{"formula": "beta-Si3N4", "sg": "P63/m", "xc": "LDA", "calculated widest band gap in the vicinity of the Fermi level [eV]": 4.081, "calculated HOMO-LUMO gap [eV]": 4.081, "measured": "Si3N4 (amorphous): band gap 5.0 eV (298 K)"}
{"formula": "Pt3ZnO6", "sg": "Cmmm", "case": "neutral Pt vacancy (4-fold site), 30-atom cell", "xc": "HSE06", "calculated widest band gap in the vicinity of the Fermi level [eV]": 1.635, "calculated HOMO-LUMO gap [eV]": 0.000, "total spin moment per cell [μB]": 1.998, "max. atomic spin moment m_s [μB]": 0.474}
{"formula": "BaSr2Ti3O9", "sg": "P4/mmm", "case": "neutral O interstitial, 30-atom cell", "xc": "HSE06", "remark": "doubtful: the cell's symmetry or starting geometry may have kept it from a lower structure", "calculated widest band gap in the vicinity of the Fermi level [eV]": 2.336, "calculated HOMO-LUMO gap [eV]": 2.336, "max. atomic spin moment m_s [μB]": 1.189}
{"formula": "trigonal ordered W0.5Mo0.5S1.5Te0.5", "sg": "P3m1", "case": "neutral S-on-Te antisite, supercell of 24 atoms", "xc": "r2SCAN+D3(BJ)", "calculated widest band gap in the vicinity of the Fermi level [eV]": 0.638, "calculated HOMO-LUMO gap [eV]": 0.638}
{"formula": "cubic Na3AsSe3", "sg": "P2_13", "case": "P replacing As, 1 in every 4 substituted", "xc": "HSE06@PBE", "calculated widest band gap in the vicinity of the Fermi level [eV]": 2.776, "calculated HOMO-LUMO gap [eV]": 2.776}
{"formula": "4H-silicon carbide", "sg": "P6_3mc", "case": "Al replacing Si (site 1 of 2), 1 in every 16 substituted", "xc": "LAK", "calculated widest band gap in the vicinity of the Fermi level [eV]": 2.861, "calculated HOMO-LUMO gap [eV]": 0.000, "measured": "undoped SiC (4H, P63mc): band gap 3.26 eV (300 K)"}
{"formula": "orthorhombic HfSn2SiO8", "sg": "Cmmm", "case": "N replacing O (next to 1 Si), 1 in every 16 substituted", "xc": "HSE06@PBE", "remark": "doubtful", "calculated widest band gap in the vicinity of the Fermi level [eV]": 3.008}
{"formula": "tungsten diselenide (WSe2)", "case": "Nb replacing W in a sheet, 14.3% Nb-doped", "xc": "PBEsol", "calculated widest band gap in the vicinity of the Fermi level [eV]": 1.405, "calculated HOMO-LUMO gap [eV]": 0.000}